First-principles data

first transition state in the aqueous cleavage of the Si-O bond of Si(OH)2F-OH by HF, 3 further explicit waters, etchant at 1 mol/L, associative path; at this point: Si-F forms and 2 H transfers; ωB97M-V/SMD//B3LYP-D4; Wiberg bond index of the Si–O bond to the leaving group: 0.71; central Si atomic charge (IAO): 1.98 e; partial charge on the leaving oxygen from intrinsic atomic orbital analysis: -0.89 e; Wiberg index for the partially formed Si-F bond: 0.18
first transition state in the aqueous cleavage of the Si-O bond of Si(OSiH3)3-OH (a cluster model of SiO2) by OH⁻, 3 further explicit waters, etchant at 1 mol/L, associative path; at this point: Si-O forms and 2 H transfers; ωB97M-V/SMD//B3LYP-D4; Wiberg bond index of the Si–O bond to the leaving group: 0.79; central Si atomic charge (IAO): 1.87 e; partial charge on the leaving oxygen from intrinsic atomic orbital analysis: -0.94 e; Wiberg index for the partially formed Si-O bond: 0.29
intermediate in the aqueous cleavage of the Si-O bond of Si(OH)3-OB(OH)3⁻ (a cluster model of borosilicate glass) by HF2⁻, 3 further explicit waters, etchant at 1 mol/L, associative path; at this point: adduct; ωB97M-V/SMD//B3LYP-D4 (remark: continuum solvation is poor at so high a charge); Wiberg bond index of the Si–O bond to the leaving group: 0.70; central Si atomic charge (IAO): 1.88 e; partial charge on the leaving oxygen from intrinsic atomic orbital analysis: -0.91 e; Wiberg bond index (WBI) for the new Si-F bond: 0.39
second intermediate in the aqueous cleavage of the Si-O bond of Si(CH2Cl)(OH)2-OSiH3 (a cluster model of a low-k film or a silane's monolayer) by HF, 3 further explicit waters, etchant at 1 mol/L, associative path; at this point: adduct; ωB97M-V/SMD//B3LYP-D4; Wiberg bond index of the Si–O bond to the leaving group: 0.35; central Si atomic charge (IAO): 1.83 e; partial charge on the leaving oxygen from intrinsic atomic orbital analysis: -0.85 e; Wiberg bond index (WBI) for the new Si-F bond: 0.52
third transition state in the aqueous cleavage of the Si-O bond of SiF2-O in the ring SiF2O(SiH2O)2 (a cluster model of strained SiO2) by H3PO4, 3 further explicit waters, etchant at 1 mol/L, associative path; at this point: Si-O breaks; ωB97M-V/SMD//B3LYP-D4; Wiberg bond index of the Si–O bond to the leaving group: 0.29; central Si atomic charge (IAO): 2.01 e; partial charge on the leaving oxygen from intrinsic atomic orbital analysis: -0.87 e
the second transition state in the aqueous cleavage of the Si-O bond of Si(OSiH3)F2-OSiH3 (a cluster model of SiO2) by HF, 3 further explicit waters, etchant at 1 mol/L, associative path; at this point: H transfer; ωB97M-V/SMD//B3LYP-D4; Wiberg bond index of the Si–O bond to the leaving group: 0.46; central Si atomic charge (IAO): 2.01 e; partial charge on the leaving oxygen from intrinsic atomic orbital analysis: -0.89 e
second intermediate in the aqueous cleavage of the Si-O bond of Si((CH2)3NH2)(OH)2-OSiH3 (a cluster model of a low-k film or a silane's monolayer) by HF with H3O⁺, 3 further explicit waters, etchant at 1 mol/L, its parts already together, associative path; at this point: adduct; ωB97M-V/SMD//B3LYP-D4; Wiberg bond index of the Si–O bond to the leaving group: 0.27; central Si atomic charge (IAO): 1.84 e; partial charge on the leaving oxygen from intrinsic atomic orbital analysis: -0.85 e; Wiberg bond index (WBI) for the new Si-F bond: 0.54
first intermediate in the aqueous cleavage of the Si-O bond of Si-OH at a corner of the cube Si8O12, whose other corners bear H (a cluster model of SiO2) by HF with H3O⁺, 3 further explicit waters, etchant at 1 mol/L, its parts already together, associative path; at this point: adduct; ωB97M-V/SMD//B3LYP-D4; Wiberg bond index of the Si–O bond to the leaving group: 0.57; central Si atomic charge (IAO): 1.90 e; partial charge on the leaving oxygen from intrinsic atomic orbital analysis: -0.81 e; Wiberg bond index (WBI) for the new Si-F bond: 0.37
Si(OH)3-OSiH3 in water, initial state, bond at the dash not yet attacked; ωB97M-V/SMD//B3LYP-D4; Wiberg bond index of the Si–O bond to the leaving group: 0.72; central Si atomic charge (IAO): 1.97 e; partial charge on the leaving oxygen from intrinsic atomic orbital analysis: -1.03 e; highest occupied orbital eigenvalue εH: -11.136 eV; ε_LUMO (orbital may be diffuse): 0.590 eV
third transition state in the aqueous cleavage of the Si-O bond of Si(OH)3-OSiH3 (a cluster model of SiO2) by HF2⁻ with NH4⁺, 3 further explicit waters, etchant at 1 mol/L, its parts already together, associative path; at this point: Si-O breaks; ωB97M-V/SMD//B3LYP-D4; Wiberg bond index of the Si–O bond to the leaving group: 0.21; central Si atomic charge (IAO): 1.94 e; partial charge on the leaving oxygen from intrinsic atomic orbital analysis: -0.87 e
first intermediate in the aqueous cleavage of the Si-O bond of Si(CH3)(OH)2-OSiH3 (a cluster model of a low-k organosilicate) by HF with H3O⁺, 3 further explicit waters, etchant at 1 mol/L, its parts already together, associative path; at this point: adduct; ωB97M-V/SMD//B3LYP-D4; Wiberg bond index of the Si–O bond to the leaving group: 0.70; central Si atomic charge (IAO): 1.83 e; partial charge on the leaving oxygen from intrinsic atomic orbital analysis: -1.02 e; Wiberg bond index (WBI) for the new Si-F bond: 0.51
third transition state in the aqueous cleavage of the Si-O bond of SiF3-OSi(CH3)3 (a cluster model of a silylated oxide or low-k film) by water, 3 further explicit waters, in pure water, associative path; at this point: H transfer; ωB97M-V/SMD//B3LYP-D4; Wiberg bond index of the Si–O bond to the leaving group: 0.51; central Si atomic charge (IAO): 2.02 e; partial charge on the leaving oxygen from intrinsic atomic orbital analysis: -0.91 e
first intermediate in the aqueous cleavage of the Si-O bond of Si(OH)F2-OSi(OH)3 (a cluster model of SiO2) by F⁻, 3 further explicit waters, etchant at 1 mol/L, associative path; at this point: adduct; ωB97M-V/SMD//B3LYP-D4; Wiberg bond index of the Si–O bond to the leaving group: 0.69; central Si atomic charge (IAO): 2.00 e; partial charge on the leaving oxygen from intrinsic atomic orbital analysis: -1.03 e
first transition state in the aqueous cleavage of the Si-O bond of SiF3-OPO(OH)2 (a cluster model of phosphosilicate glass) by water, 3 further explicit waters, in pure water, associative path; at this point: Si-O forms; ωB97M-V/SMD//B3LYP-D4; Wiberg bond index of the Si–O bond to the leaving group: 0.72; central Si atomic charge (IAO): 2.10 e; partial charge on the leaving oxygen from intrinsic atomic orbital analysis: -0.98 e; Wiberg index for the partially formed Si-O bond: 0.19
second intermediate in the aqueous cleavage of the Si-O bond of Si(OSiH3)F2-OSiH3 (a cluster model of SiO2) by two HF, 3 further explicit waters, etchant at 1 mol/L, its parts already together, associative path; at this point: adduct; ωB97M-V/SMD//B3LYP-D4; Wiberg bond index of the Si–O bond to the leaving group: 0.43; central Si atomic charge (IAO): 2.03 e; partial charge on the leaving oxygen from intrinsic atomic orbital analysis: -0.85 e
the third transition state in the aqueous cleavage of the Si-O bond of SiF3-OGe(OH)3 (a cluster model of SiGe's oxide) by HF with H3O⁺, 3 further explicit waters, etchant at 1 mol/L, its parts already together, associative path; at this point: H transfer; ωB97M-V/SMD//B3LYP-D4; Wiberg bond index of the Si–O bond to the leaving group: 0.47; central Si atomic charge (IAO): 2.00 e; partial charge on the leaving oxygen from intrinsic atomic orbital analysis: -0.86 e
fifth transition state in the aqueous cleavage of the Si-O bond of Si(OH)3-OAl(OH)3⁻ (a cluster model of a silicate of Al) by HF with H3O⁺, 3 further explicit waters, etchant at 1 mol/L, its parts already together, associative path; at this point: Si-O breaks; ωB97M-V/SMD//B3LYP-D4; Wiberg bond index of the Si–O bond to the leaving group: 0.23; central Si atomic charge (IAO): 1.94 e; partial charge on the leaving oxygen from intrinsic atomic orbital analysis: -0.93 e
second transition state in the aqueous cleavage of the Si-O bond of Si(CH3)(OH)2-OH (a cluster model of a low-k organosilicate) by H3PO4, 3 further explicit waters, etchant at 1 mol/L, associative path; at this point: Si-O breaks; ωB97M-V/SMD//B3LYP-D4; Wiberg bond index of the Si–O bond to the leaving group: 0.18; central Si atomic charge (IAO): 1.81 e; partial charge on the leaving oxygen from intrinsic atomic orbital analysis: -0.76 e
fourth transition state in the aqueous cleavage of the Si-O bond of SiF3-OSi(OH)F2 (a cluster model of SiO2) by OH⁻, 3 further explicit waters, etchant at 1 mol/L, associative path; at this point: Si-O breaks and 3 H transfers; ωB97M-V/SMD//B3LYP-D4; Wiberg bond index of the Si–O bond to the leaving group: 0.34; central Si atomic charge (IAO): 1.94 e; partial charge on the leaving oxygen from intrinsic atomic orbital analysis: -0.93 e
second transition state in the aqueous cleavage of the Si-O bond of Si(OH)3-OGa(OH)2(H2O) (a cluster model of a silicate of Ga) by F⁻, 3 further explicit waters, etchant at 1 mol/L, associative path; at this point: Si-O breaks; ωB97M-V/SMD//B3LYP-D4; Wiberg bond index of the Si–O bond to the leaving group: 0.22; central Si atomic charge (IAO): 1.94 e; partial charge on the leaving oxygen from intrinsic atomic orbital analysis: -0.87 e
second intermediate in the aqueous cleavage of the Si-O bond of Si(OH)2-O in the ring Si(OH)2O(SiH2O)3 (a cluster model of SiO2) by acid hydrolysis with H3O⁺, 3 further explicit waters, etchant at 1 mol/L, associative path; at this point: adduct; ωB97M-V/SMD//B3LYP-D4; Wiberg bond index of the Si–O bond to the leaving group: 0.37; central Si atomic charge (IAO): 1.89 e; partial charge on the leaving oxygen from intrinsic atomic orbital analysis: -0.84 e
the intermediate in the aqueous cleavage of the Si-O bond of Si(OH)3-OAs(OH)2 (a cluster model of arsenic-doped oxide) by acid hydrolysis with H3O⁺, 3 further explicit waters, etchant at 1 mol/L, associative path; at this point: adduct; ωB97M-V/SMD//B3LYP-D4; Wiberg bond index of the Si–O bond to the leaving group: 0.50; central Si atomic charge (IAO): 1.88 e; partial charge on the leaving oxygen from intrinsic atomic orbital analysis: -0.79 e
third transition state in the aqueous cleavage of the Si-O bond of SiF3-OSi(OH)3 (a cluster model of SiO2) by OH⁻ with N(CH3)4⁺, 3 further explicit waters, etchant at 1 mol/L, its parts already together, associative path; at this point: 3 H transfers; ωB97M-V/SMD//B3LYP-D4; Wiberg bond index of the Si–O bond to the leaving group: 0.46; central Si atomic charge (IAO): 1.92 e; partial charge on the leaving oxygen from intrinsic atomic orbital analysis: -0.99 e
fourth transition state in the aqueous cleavage of the Si-O bond of SiF3-OB(OH)2 (a cluster model of borosilicate glass) by HF2⁻, 3 further explicit waters, etchant at 1 mol/L, associative path; at this point: Si-O breaks and H transfer; ωB97M-V/SMD//B3LYP-D4; Wiberg bond index of the Si–O bond to the leaving group: 0.06; central Si atomic charge (IAO): 2.04 e; partial charge on the leaving oxygen from intrinsic atomic orbital analysis: -0.76 e
the third intermediate in the aqueous cleavage of the Si-O bond of SiF3-OSi(CH3)3 (a cluster model of a silylated oxide or low-k film) by acid hydrolysis with H3O⁺, 3 further explicit waters, etchant at 1 mol/L, associative path; at this point: adduct; ωB97M-V/SMD//B3LYP-D4 (remark: a structure keeps a stray imaginary mode); Wiberg bond index of the Si–O bond to the leaving group: 0.43; central Si atomic charge (IAO): 2.04 e; partial charge on the leaving oxygen from intrinsic atomic orbital analysis: -0.82 e
fifth transition state in the aqueous cleavage of the Si-O bond of SiF3-OAs(OH)2 (a cluster model of arsenic-doped oxide) by HF2⁻, 3 further explicit waters, etchant at 1 mol/L, associative path; at this point: 3 H transfers; ωB97M-V/SMD//B3LYP-D4; Wiberg bond index of the Si–O bond to the leaving group: 0.53; central Si atomic charge (IAO): 1.96 e; partial charge on the leaving oxygen from intrinsic atomic orbital analysis: -0.91 e
third intermediate in the aqueous cleavage of the Si-O bond of SiF3-OPO(OH)2 (a cluster model of phosphosilicate glass) by HF2⁻, 3 further explicit waters, etchant at 1 mol/L, associative path; at this point: adduct; ωB97M-V/SMD//B3LYP-D4; Wiberg bond index of the Si–O bond to the leaving group: 0.51; central Si atomic charge (IAO): 1.98 e; partial charge on the leaving oxygen from intrinsic atomic orbital analysis: -0.98 e
second intermediate in the aqueous cleavage of the Si-O bond of Si(NH2)2(OH)-OSiH3 (a cluster model of silicon oxynitride) by HF, 3 further explicit waters, etchant at 1 mol/L, associative path; at this point: adduct; ωB97M-V/SMD//B3LYP-D4; Wiberg bond index of the Si–O bond to the leaving group: 0.66; central Si atomic charge (IAO): 1.82 e; partial charge on the leaving oxygen from intrinsic atomic orbital analysis: -1.03 e
second transition state in the aqueous cleavage of the Si-O bond of Si(CH3)(OH)2-OSi(OH)3 (a cluster model of a low-k organosilicate) by HF, 3 further explicit waters, etchant at 1 mol/L, associative path; at this point: Si-O breaks and H transfer; ωB97M-V/SMD//B3LYP-D4; Wiberg bond index of the Si–O bond to the leaving group: 0.41; central Si atomic charge (IAO): 1.83 e; partial charge on the leaving oxygen from intrinsic atomic orbital analysis: -0.96 e
the second intermediate in the aqueous cleavage of the Si-O bond of Si(OH)F2-OSiH3 (a cluster model of SiO2) by HF2⁻ with NH4⁺, 3 further explicit waters, etchant at 1 mol/L, its parts already together, associative path; at this point: adduct; ωB97M-V/SMD//B3LYP-D4; Wiberg bond index of the Si–O bond to the leaving group: 0.55; central Si atomic charge (IAO): 1.97 e; partial charge on the leaving oxygen from intrinsic atomic orbital analysis: -1.02 e
third transition state in the aqueous cleavage of the Si-O bond of Si(OSiH3)F2-OSiH3 (a cluster model of SiO2) by water (helped by HF), 3 further explicit waters, etchant at 1 mol/L, associative path; at this point: H transfer; ωB97M-V/SMD//B3LYP-D4; Wiberg bond index of the Si–O bond to the leaving group: 0.69; central Si atomic charge (IAO): 1.97 e; partial charge on the leaving oxygen from intrinsic atomic orbital analysis: -1.01 e
first TS on the Si–O cleavage pathway for water attack on the SiO2 model cluster Si(OH)3-OSi(OH)3 in aqueous solution, 2 further explicit waters, in pure water, associative path; at this point: Si-O forms; ωB97M-V/SMD//B3LYP-D4; Wiberg bond index of the Si–O bond to the leaving group: 0.68; central Si atomic charge (IAO): 1.91 e; partial charge on the leaving oxygen from intrinsic atomic orbital analysis: -1.02 e; Wiberg index for the partially formed Si-O bond: 0.22